Calculated properties

Calculations on Li4Ba2SrCaP4 (No. 12) (+0.75% uniaxial deformation along [100]) with PET-OMat-S (machine-learned potential) yield a volume of 23.3 Å³ per atom.

With r2SCAN, we obtain for W6Mo3Cr3C7N5 (No. 1) (-0.5% biaxial strain parallel to (001)) a lattice constant a of 4.900 Å, a lattice constant b of 4.900 Å, a lattice constant c of 11.18 Å, a density of 12.15 g/cm³, a mean distance to the nearest neighbour of 2.108 Å and a shortest distance from W to its first shell of neighbours of 2.135 Å.

Calculations on the mercury molybdenum fluoride HgMoF6 (No. 225) with vdW-DF2 yield a calculated band gap of 0.17 eV.

With PBEsol, we obtain for Cu4P2O9 (No. 62) (remark: doubtful) a formation energy of -1.35 eV per atom.

With r2SCAN, we obtain for HfZr5C6 (P6/mmm) a volume of 13.6 Å³ per atom.

Calculations on VAl2Fe intermetallic (No. 66) with RPA@PBEsol (remark: doubtful: it includes the strain energy of another functional's geometry) yield a formation energy of -0.11 eV per atom.

With EAM (force field), we obtain for PtNi5 intermetallic (No. 189) an elastic constant C44 of 60.20 GPa, a Poisson's ratio (Hill average) of 0.335, a longitudinal speed of sound in a polycrystal of 4.880 km/s, a transverse speed of sound in a polycrystal of 2.431 km/s and an elastic Debye temperature of 363.0 K.

Calculations on the copper gallium antimonide Cu6GaSb (No. 25) (+6.75% [001]/[100] shear strain) with PBEsol+D3 yield a density of states within about 0.2 eV of the Fermi level of 0.270 states/eV per atom.

Calculations on SnSi4 (I-4m2) with LDA yield a calculated smallest direct gap of 0.207 eV.

With HSE06, we obtain for Pb2CdSnTe4 (R3m) (-0.5% uniaxial strain along [0001]) (remark: doubtful: the cell may not be fully relaxed) a calculated band gap of 0.57 eV.

With r2SCAN, we obtain for SrHg2Ga2 (P4/nmm) (+2% biaxial strain in the (110) plane) a calculated band gap of 0.00 eV.

With PET-OMat-S (machine-learned potential), we obtain for TiCo7 intermetallic (No. 187) an elastic constant C44 of 66.03 GPa, a Poisson's ratio (Hill average) of 0.304, a longitudinal speed of sound in a polycrystal of 5.566 km/s, a transverse speed of sound in a polycrystal of 2.954 km/s and an elastic Debye temperature of 439.4 K.

With r2SCAN+D3(BJ), we obtain for 1T-WSe2 a density of 9.205 g/cm³, a mean distance to the nearest neighbour of 2.544 Å, a lattice constant a of 3.319 Å, a lattice constant c of 6.462 Å and a mean distance from the W site to its 6 nearest neighbours of 2.544 Å. When WSe2 (hexagonal, P63/mmc) is measured, the density is 9 g/cm³.

With LDA, we obtain for ordered CdSe0.2Te0.8 (No. 82) an electron effective mass of 0.04 electron masses.

Calculations on Hf3Ti5C4S2O2 (No. 6) (lattice fixed to that of Hf3Zr5C4S2O2) with PBEsol yield a calculated band gap of 0.00 eV.

With HSE06+D3, we obtain for Zr2SOH2Br2 (No. 6) (+1.2% [100]/[010] shear strain) a calculated smallest direct gap of 3.597 eV, a median energy of the optical transitions of 7.096 eV, an energy relative to the unstrained cell of 0.564 meV/atom and a shear stress of 0.859 GPa.